First-principles data

## tetragonal Ni$_{4}$P (P$\bar{4}$2$_{1}$c)
DFT (PBE) results
volume per atom: 11.2 Å³ per atom

## tetragonal LiRhSi (P4/nmm)
DFT (r2SCAN) results
volume per atom: 16.1 Å³ per atom

## cubic double perovskite Ba$_{2}$LuBiO$_{6}$
r2SCAN+rVV10 results
volume per atom: 15.4 Å³ per atom

## CsScMo2O8 (P-3m1), no spin
DFT (r2SCAN) results
volume per atom: 19.9 Å³ per atom